amorphous SiO2 with 4.1 OH per nm², carrying the product of O-H* + WF6 → O-WF5* + HF, reaction WF5* + H2 → WHF4* + HF, 1.45 nm² cell, gas at 10 Pa
functional: transition-state theory on optB88-vdW//r²SCAN+rVV10
remark: not checked against measurements; one patch of a glass that a learned potential made; the reference surface relaxed to a lower form; the slab has a lower form
log10 of the net rate per site in s⁻¹ at 150 °C, ignoring competing reactions: -18.4
log10 of the net rate per site in s⁻¹ at 250 °C, ignoring competing reactions: -14.5
log10 of the net rate per site in s⁻¹ at 350 °C, ignoring competing reactions: -11.8
log10 of the net rate per site in s⁻¹ at 450 °C, ignoring competing reactions: -9.8